According to r²SCAN, a Zn atom (bonded to 4 O; 3.58 Å from the defect) at interstitial H (charge -1; as H on metal; nearest metals Zn at 1.8 Å, In at 2.0 Å, Zn at 2.1 Å, Ga at 3.1 Å and Ga at 3.4 Å) in InGaZnO4 (amorphous, quench rate = 3 K/ps) (remark: not checked against measurements; a learned potential made the glass; usually not the lowest form at this charge; includes a lasting rearrangement of the glass; without the cell's charged background, about 0.2 eV higher per unit of positive charge; with the core hole its sign may differ) has an initial-state Zn 1s core-level binding energy shift relative to the Zn average in the defect-free film of 0.09 eV and an initial-state Zn 1s core-level shift (CLS) from the same atom's binding energy in the pristine structure of 0.01 eV.

At the r²SCAN level, a Zn atom (bonded to 4 O; 3.21 Å from the defect) at interstitial H (charge -1; as H on metal; nearest metals Zn at 1.6 Å, Zn at 1.9 Å, In at 2.9 Å, Zn at 3.0 Å and Zn at 3.0 Å) in amorphous In-Zn oxide (In:Zn = 1:3) (remark: not checked against measurements; a learned potential made the glass; usually not the lowest form at this charge; without the cell's charged background, about 0.2 eV higher per unit of positive charge; with the core hole its sign may differ) shows an initial-state Zn 1s core-level binding energy shift relative to the Zn average in the defect-free film of 0.25 eV and an initial-state Zn 1s core-level shift (CLS) from the same atom's binding energy in the pristine structure of -0.05 eV.

According to r²SCAN, a Zn atom (bonded to 4 O; 3.97 Å from the defect) (the higher in shift of 2 such) at an O vacancy holding one H (charge -1; as H on metal; the missing O was bonded to 2 Ga and 1 Zn; nearest metals Ga at 1.6 Å, Ga at 1.7 Å, Zn at 2.1 Å, Zn at 2.6 Å and Zn at 3.5 Å) in amorphous ternary oxide containing gallium and zinc in a mole ratio of 1 to 2 (remark: not checked against measurements; a learned potential made the glass; metals trap two of the electrons, and in HSE06 such forms are almost never as stable as charge +1; without the cell's charged background, about 0.2 eV higher per unit of positive charge; with the core hole its sign may differ) has an initial-state Zn 1s core-level binding energy shift relative to the Zn average in the defect-free film of -0.11 eV and an initial-state Zn 1s core-level shift (CLS) from the same atom's binding energy in the pristine structure of 0.03 eV.

At the r²SCAN level, a Zn atom (neighbours O at 1.92, 1.96, 2.00 and 2.27 Å; nearest metal Zn at 2.83 Å) in amorphous In-Ga-Zn oxide (In:Ga:Zn = 1:3:6) (defect-free, quenched sample 1) (remark: not checked against measurements; a learned potential made the glass) shows an initial-state Zn 1s core-level binding energy shift relative to the Zn average in the defect-free film of 0.61 eV.

At the r²SCAN level, a Zn atom (bonded to 4 O; 2.47 Å from the defect) at an O vacancy (charge +2; the missing O was bonded to 1 In and 3 Zn; nearest metals Zn at 2.3 Å, Zn at 2.3 Å, Zn at 2.5 Å, In at 2.5 Å and Zn at 3.0 Å) in amorphous ternary oxide containing indium and zinc in a mole ratio of 1 to 1 (remark: not checked against measurements; a learned potential made the glass; without the cell's charged background, about 0.2 eV higher per unit of positive charge; with the core hole its sign may differ) shows an initial-state Zn 1s core-level binding energy shift relative to the Zn average in the defect-free film of 0.87 eV and an initial-state Zn 1s core-level shift (CLS) from the same atom's binding energy in the pristine structure of 0.84 eV.

According to r²SCAN, a Zn atom (bonded to 3 O; to 4 O without the defect; 1.69 Å from the defect) at an O vacancy (charge 0; the missing O was bonded to 1 In and 3 Zn; nearest metals Zn at 1.5 Å, Zn at 1.7 Å, Zn at 1.8 Å, In at 2.3 Å and Zn at 3.3 Å) in amorphous indium gallium zinc oxide with an atomic ratio of In:Ga:Zn = 1:1:4 (remark: not checked against measurements; a learned potential made the glass; with the core hole its sign may differ) has an initial-state Zn 1s core-level binding energy shift relative to the Zn average in the defect-free film of 0.43 eV and an initial-state Zn 1s core-level shift (CLS) from the same atom's binding energy in the pristine structure of 0.95 eV.

At the r²SCAN level, a Zn atom (bonded to 5 O; 2.95 Å from the defect) at interstitial H (charge -1; as a hydroxyl; nearest metals Zn at 2.5 Å, In at 2.7 Å, In at 2.8 Å, Ga at 2.9 Å and Zn at 2.9 Å) in amorphous In-Ga-Zn oxide (In:Ga:Zn = 2:2:1) (remark: not checked against measurements; a learned potential made the glass; it may ionize in a larger cell; metals trap two of the electrons, and in HSE06 such forms are almost never as stable as charge +1; includes a lasting rearrangement of the glass; without the cell's charged background, about 0.2 eV higher per unit of positive charge; with the core hole its sign may differ) shows an initial-state Zn 1s core-level binding energy shift relative to the Zn average in the defect-free film of 0.62 eV and an initial-state Zn 1s core-level shift (CLS) from the same atom's binding energy in the pristine structure of 0.64 eV.

At the r²SCAN level, a Zn atom (bonded to 5 O; 2.29 Å from the defect) at interstitial H (charge +1; as a hydroxyl; nearest metals Zn at 2.3 Å, Zn at 2.3 Å, Zn at 2.5 Å, In at 2.6 Å and In at 2.7 Å) in amorphous indium gallium zinc oxide with an atomic ratio of In:Ga:Zn = 3:1:2 (remark: not checked against measurements; a learned potential made the glass; without the cell's charged background, about 0.2 eV higher per unit of positive charge; with the core hole its sign may differ) shows an initial-state Zn 1s core-level binding energy shift relative to the Zn average in the defect-free film of -0.17 eV and an initial-state Zn 1s core-level shift (CLS) from the same atom's binding energy in the pristine structure of 0.08 eV.